[DD-PBE0] (O2)_i in low-density a-InGaZnO4 (ρ = 4.75 g cm⁻³), void-adjacent site where it sits as triplet O2 in charge state 0, neither O bonded to a metal (remark: a learned potential made the glass; not checked against measurements, and a related check on crystals missed; one site in one model): transition level ε(-/0) measured down from the CBM = 0.99 eV
[HISS] an O vacancy in amorphous In-Ga-Zn oxide (In:Ga:Zn = 3:1:1), mean over sites (remark: a learned potential made the glass; not checked against measurements; leaves out sites that trap nothing, so probably too deep for the whole film; some of its traps are shallow in r2SCAN, and may ionise in a larger cell): transition level ε(0/2+) measured down from the CBM = -0.03 eV, thermodynamic transition level ε(+2/0) measured downwards from the CBM, after any downhill hop in each charge state = -0.20 eV, ε(+2/0) below the CBM, with both charge states at the same site = 0.05 eV
[HSE06 (relaxed in HSE06)] N on O's site in amorphous In-Ga-Zn oxide (In:Ga:Zn = 5:1:6), at an O site originally bonded to Zn at 1.94 Å, Zn at 1.97 Å, Zn at 2.03 Å, In at 2.10 Å (remark: a learned potential made the glass; not checked against measurements, and a related check on crystals missed; the RPA puts such levels lower in energy; one site in one model): transition level ε(-/+) measured down from the CBM = 0.44 eV
[DD-PBE0] self-trapped hole center in the peroxide configuration (q = +2) in amorphous In-Ga-Zn oxide (2:1:1 cation ratio), located within a few Å of an O atom contributing to the VBM, whose bonds were originally 1.94 Å to Ga, 1.95 Å to Zn and 2.06 Å to In (remark: a learned potential made the glass; not checked against measurements, and a related check on crystals missed; one site in one model): transition level ε(0/2+) measured down from the CBM = 1.75 eV, transition level ε(0/2+) measured from the VBM = 1.56 eV
[DD-PBE0] F_O defect in a-In-Ga-O (In/Ga = 2/1), parent site O, CN = 3: Ga (1.81 Å), In (2.14 Å), In (2.28 Å) (remark: a learned potential made the glass; not checked against measurements; one site in one model): transition level ε(-/+) measured down from the CBM = -1.23 eV
[HSE06] interstitial H in amorphous In-Ga-Zn oxide (In:Ga:Zn = 1:1:4), 156-atom sample no. 4 (remark: a learned potential made the glass; not checked against measurements; the RPA puts such levels lower in energy): position of the (+1/-1) defect level below the bottom of the conduction band (energetically most favourable site for each charge, hydride centres only at -1) = -0.50 eV, +1/-1 transition level depth below the conduction band edge, from the global-minimum site of each charge state = 0.00 eV
[DD-PBE0] F_O defect in a-In-Zn-O (In/Zn = 1/3), site: O, original coordination: 4 Zn (1.92, 1.96, 1.99, 2.02 Å) (remark: a learned potential made the glass; not checked against measurements; one site in one model; includes a lasting rearrangement of the glass): transition level ε(-/+) measured down from the CBM = -1.06 eV
[r²SCAN] O_i in a-In-Ga-Zn-O (In:Ga:Zn = 1:1:2), site forming a peroxide in charge state 0, one O bonded to Ga (1.96 Å) and Zn (2.06 Å), the other to Ga (1.88 Å) and Zn (1.93 Å) (remark: a learned potential made the glass; not checked against measurements, and a related check on crystals missed; a single hole may be bound too weakly; one site in one model): transition level ε(2-/-) measured down from the CBM = 0.84 eV, transition level ε(2-/-) measured from the VBM = 0.48 eV
[HSE06] interstitially incorporated O2 molecule in amorphous-phase In2O3, void-adjacent site where it sits as triplet O2 in charge state 0, neither O bonded to a metal (remark: a learned potential made the glass; not checked against measurements, and a related check on crystals missed; one site in one model): transition level ε(2-/0) measured down from the CBM = 0.51 eV, transition level ε(-/0) measured down from the CBM = 0.73 eV, transition level ε(2-/-) measured down from the CBM = 0.29 eV
[rev-vdW-DF2] Cr adatom on free-standing monolayer h-BN (remark: the conduction band edge is a weakly bound state; such values missed their lab check): transition level ε(0/+) measured down from the CBM = 3.48 eV
[HSE06] interstitial O in amorphous In-Ga-Zn oxide (In:Ga:Zn = 1:4:1), at a site where it rests at charge 0 as a peroxide ion, with O bonded to Ga at 1.89 Å, In at 2.11 Å, and O bonded to Ga at 1.94 Å, Zn at 2.10 Å (remark: a learned potential made the glass; not checked against measurements, and a related check on crystals missed; the RPA puts such levels lower in energy; one site in one model): transition level ε(2-/0) measured down from the CBM = 1.32 eV
[HISS] an O vacancy in amorphous In-Ga-Zn oxide (In:Ga:Zn = 1:3:2), 168-atom sample no. 7 (remark: a learned potential made the glass; not checked against measurements): +2/0 transition level depth below the conduction band edge, from the global-minimum site of each charge state = 0.75 eV
[HSE06 (relaxed in HSE06)] N on O's site in amorphous Ga-Zn oxide (Ga:Zn = 1:1), at an O site originally bonded to Ga at 1.83 Å, Zn at 1.97 Å, Zn at 2.07 Å, Zn at 2.31 Å (remark: a learned potential made the glass; not checked against measurements, and a related check on crystals missed; one site in one model): transition level ε(0/+) measured down from the CBM = 1.44 eV, transition level ε(-/0) measured down from the CBM = 1.19 eV, transition level ε(-/+) measured from the VBM = 1.55 eV, transition level ε(0/+) measured from the VBM = 1.43 eV, transition level ε(-/0) measured from the VBM = 1.68 eV
[r²SCAN] F on O's site in amorphous In-Ga-Zn oxide (In:Ga:Zn = 4:1:1), at an O site originally bonded to Zn at 1.96 Å, In at 2.09 Å, In at 2.14 Å, In at 2.20 Å (remark: a learned potential made the glass; not checked against measurements; one site in one model; in a larger cell the conduction band may take its electrons): transition level ε(-/+) measured down from the CBM = -1.54 eV
[r²SCAN] interstitial oxygen in amorphous indium gallium oxide (In:Ga = 1:5), O_a–O_b peroxo species when q = 0, r(O_a–Ga) = 1.95, 1.98 Å, r(O_b–Ga) = 1.92 Å, r(O_b–In) = 2.58 Å (remark: a learned potential made the glass; not checked against measurements, and a related check on crystals missed; a single hole may be bound too weakly; one site in one model): transition level ε(-/0) measured down from the CBM = 1.36 eV, transition level ε(2-/-) measured down from the CBM = 1.38 eV, transition level ε(-/0) measured from the VBM = 0.68 eV, transition level ε(2-/-) measured from the VBM = 0.66 eV